Simulation summary

[PBEsol] FeNiAs4 in R-3m, (11-20) surface, 4.1 Å film (remark: doubtful): work function Φ = 4.79 eV
[LDA] (010) monoclinic NiPdGeSi surface in P2_1/m, #11, slab thickness = 3.4 Å: work function Φ = 4.77 eV
[PBEsol] (10-10) hexagonal Cu3Mg2Si surface in P6_3/mmc, #194, slab thickness = 8.6 Å: work function Φ = 3.98 eV
[PBE] (11-20) hexagonal InAg3 surface in P-6m2, #187, slab thickness = 7.7 Å: work function Φ = 4.05 eV
[PBE] (010) monoclinic AuCoC2Se2 surface in Pc, #7, slab thickness = 16.9 Å (remark: doubtful): work function Φ = 4.86 eV
[PBE] HfSeTe, Nb substituting for Hf in a sheet, 14.3% Nb (remark: doubtful): work function Φ = 4.86 eV
[PBEsol] (11-20) hexagonal WHfN2 surface in P-6m2, #187, slab thickness = 7.3 Å: work function Φ = 2.90 eV
[r2SCAN] (11-20) rhombohedral IrRu surface in R-3m, #166, slab thickness = 8.1 Å: work function Φ = 4.53 eV
[PBE] (010) monoclinic AgAuNb2Sc2 surface in Cm, #8, slab thickness = 7.6 Å: work function Φ = 3.60 eV
[optB88-vdW] (100) orthorhombic VScSi2 surface in Pmn2_1, #31, slab thickness = 7.2 Å: work function Φ = 4.12 eV
[r2SCAN+rVV10] BiSbTe3, neutral Bi vacancy (VBi) in a sheet, periodic cell with 20 atoms (remark: doubtful: the cell, or its vacuum, may be too small for this result): work function Φ = 4.69 eV
[PBEsol] Ta2VC3 in Immm, (010) surface, 8.7 Å film: work function Φ = 3.83 eV
[PBE] (001) monoclinic Al2GaTi3 surface in P2/m, #10, slab thickness = 20.8 Å: work function Φ = 4.37 eV
[r2SCAN+SOC] ruthenium (Ru), (0001) surface plane, slab thickness = 6.4 Å: work function Φ = 4.98 eV [observed: work function = 5.52 eV (single crystal, (0001) face, photoemission)]
[vdW-DF-cx] (110) delta′-dititanium nitride surface in I4_1/amd, #141, slab thickness = 5.9 Å: work function Φ = 3.42 eV
[PBE] TiSi, (010) film, about 10 Å thick, with Mo for the outermost Ti: work function Φ = 4.24 eV